We ran DD-r2SCAN on Bi_Ge-Oᵢ in germanium (spin magnetic moments of 1 and 0 μB in charge states 0 and -1, respectively) (remark: one charge is never the lowest (negative U); the pair isn't bound at some charges; such values missed their lab check) and found that its E_abs for electron photoemission to the conduction band from q = -1 (vertical) is 0.59 eV and its E_em for hole capture at q = -1 (vertical, if radiative) is 0.11 eV. We ran HSE06 hybrid DFT on Mn on Al's site in α-Al2O3 (R-3c) (net spin 4 μB at charge 0 and 5 μB at charge -1) (remark: such values missed their lab check) and found that its PL FWHM (0 K, electron capture, initial charge 0) is 0.80 eV. When MoBr₄ adsorbed on the Si-terminated Mo₃Si(110) surface pre-covered by 14.8 H nm⁻² (slab area 1.35 × 10⁻¹⁴ cm² per cell) is calculated with optB88-vdW//rev-vdW-DF2 (remark: the same calculation in rev-vdW-DF2 missed its lab check on clean surfaces; the layer rearranges into a higher form than its reference, and a lower one may exist; an adsorbed state may be short-lived; it may split as it lands), the E_ads − E_ads(clean surface), positive if weaker is 0.66 eV. When Ga at the Σ5 (001) twist grain boundary in fcc Cu (one solute atom per 0.64 nm²) is calculated with r2SCAN meta-GGA (remark: this method missed its lab check), the segregation energy at the most stable site, relative to a substitutional site in bulk Cu (negative = favorable segregation) is -0.13 eV. When gaseous Co(NO) (name: nitrosylcobalt) is calculated with r2SCAN-D4//ωB97X-D3(BJ) (remark: not checked against measurements; a ground state's spin is unsure; lacks the spin-orbit correction), the vertical electron affinity (VEA) is 1.31 eV. We ran HSE06 hybrid DFT on N_O-Vac_O in tetragonal zirconium orthosilicate (I4₁/amd) (charge 0, spin 1/2, about Cs symmetry, nucleus: N with 1 Si at 1.64 Å and 2 Zr at 2.11 to 2.12 Å, part of the defect, 1.64 Å from the atom with the most spin) (remark: this charge is never the stable one) and found that its ¹⁴N principal hyperfine coupling constant (smallest in magnitude) is 8.32 MHz, its ¹⁴N HFC principal value A_ii (second largest in magnitude) is 8.70 MHz, its principal ¹⁴N hyperfine coupling constant of largest magnitude is 27.3 MHz and its core polarisation term of the ¹⁴N isotropic HFCC is -5.71 MHz. When Ir (fcc) sigma-7 (321)[-111] symmetric tilt grain boundary with Zn solute (A = 0.83 nm² per solute) is calculated with RPBE (remark: the same calculation in r2SCAN missed its lab check), the segregation energy at the most stable site, relative to a substitutional site in bulk Ir (negative = favorable segregation) is -0.17 eV. When interstitial H near the interface of pseudomorphic Si on Si0.75Ge0.25(001) (4.1 Å into the Si from interface 1, bonded to 2 Si at charge +1, bonded to 1 Si at charge -1, Fermi level at the VBM of Si0.75Ge0.25, against H2 molecules) is calculated with HSE06 hybrid DFT (remark: one site in one model; not checked against measurements), the formation energy (q = +1) is 1.03 eV, the formation energy (q = 0) is 1.72 eV and the formation energy (q = -1) is 2.20 eV. We ran PBEsol on HSE06 geometries on Ta_Zr-Y_Zr in monoclinic zirconium oxide (charge +1, spin 1/2, about C1 symmetry, nucleus: O with 3 Zr at 2.07 to 2.18 Å, 2.68 Å from the atom with the most spin) and found that its isotropic part of the ¹⁷O hyperfine tensor is -6.56 MHz, its ¹⁷O anisotropic HFCC A_aniso (A∥ = A_iso + 2A_aniso) is -13.9 MHz, its quadrupolar coupling constant χ of oxygen-17 is 1.09 MHz and its ∫(ρ↑ − ρ↓) dV over the atom's Voronoi cell is 0.090 electrons. When atomic N coadsorbed with 8.9 preadsorbed Cl atoms per nm² on Mo(110) (slab area 1.12 × 10⁻¹⁴ cm² per cell) is calculated with rev-vdW-DF2 (remark: the layer rearranges into a higher form than its reference, and a lower one may exist), the net Bader charge of the adsorbate is -1.36 e, the work-function difference between the surface with and without the adsorbate is 0.14 eV and the ω_max of the adsorbate (harmonic) is 664 cm-1. When a Ga atom (bonded to 4 O; 3.37 Å from the defect) at interstitial H (charge +1; as a hydroxyl; nearest metals Ga at 2.3 Å, Ga at 2.3 Å, Zn at 2.4 Å, Ga at 2.7 Å and Zn at 3.0 Å) in Ga-Zn-O in the amorphous phase (Ga:Zn at. ratio 1:1) is calculated with r2SCAN meta-GGA (remark: such values missed their lab check; a learned potential made the glass; includes a lasting rearrangement of the glass), the C_Q(⁷¹Ga) is 18.4 MHz and the quadrupolar asymmetry is 0.35. When an O atom (neighbours Ga at 1.87 Å (which has 5 O), In at 2.08 Å (4 O), In at 2.21 Å (5 O); 1.61 Å from the defect) at an O vacancy (charge +2; the missing O was bonded to 2 In, 1 Ga and 1 Zn; nearest metals In at 2.1 Å, Ga at 2.4 Å, In at 2.7 Å, Zn at 2.7 Å and In at 3.5 Å) in In-Ga-Zn oxide (amorphous, 2:1:1 metal atomic ratio) is calculated with r2SCAN meta-GGA (remark: not checked against measurements; a learned potential made the glass; without the cell's charged background, about 0.2 eV higher per unit of positive charge; with the core hole its sign may differ), the O 1s XPS binding energy shift (initial-state approximation) referenced to the mean of all O sites in the defect-free film is 0.64 eV and the O 1s binding energy shift without final-state effects, relative to the same atom in the absence of the defect is 0.68 eV. We ran RPBE//rev-vdW-DF2 on the reaction Pt(CH3)3Cp(g) + 23 H2O2(g) → Pt(s) + 8 CO2(g) + 30 H2O(g) (remark: this method missed its lab check, putting depositions too far uphill) and found that its ΔE_elec of reaction is -74.24 eV, its reaction free energy ΔG(T = 200 °C, p_i = 1 bar for each gas) is -83.45 eV, its reaction free energy ΔG(T = 300 °C, p_i = 1 bar for each gas) is -85.28 eV and its reaction free energy ΔG(T = 400 °C, p_i = 1 bar for each gas) is -87.05 eV. When the loss of H⁺ from [Pt(C₃H₄N₂)(H₂O)₃]²⁺ to form [Pt(C₃H₄N₂)(OH)(H₂O)₂]⁺ in aqueous solution (ligand, in any protonation state: pyrazole) is calculated with ωB97M-V/C-PCM//B3LYP-D4 with no outer waters and a literature proton hydration energy (remark: the same calculation in ωB97M-V/SMD missed its lab check), the acid dissociation constant (pKa) at 25 °C is -7.0. We ran r2SCAN meta-GGA on a free-standing wire, 1.01 nm across and running along [0001], of hexagonal niobium disilicide (P6₂22) (36 atoms/cell, cell formula Nb₁₂Si₂₄, 300 K, I ∥ wire axis) (remark: not checked against measurements; partly reconstructed from the ideal cut; magnetic here, unlike the bulk, perhaps spuriously; functionals differ widely on its moments; its moments gain little, and may vanish with more k-points) and found that its Sharvin conductance is 3.24 G₀, its ballistic conductance per unit cross-sectional area is 0.314 ×10¹⁵ S/m², its ratio of ballistic conductance per cross-sectional area to that of the bulk is 0.928, its electrical conductivity normalized to the bulk value for the same constant relaxation time is 0.356 and its majority-spin fraction of the ballistic conductance is 54 %. We ran RPBE on rescaled r2SCAN geometries on the Co_Al-N_i pair in cubic aluminum (Fm-3m) (108 atoms in the defect-free supercell) (remark: not checked against measurements; may not be converged with the k-mesh) and found that its binding energy of the lowest-energy configuration found (positive = attractive) is 0.008 eV.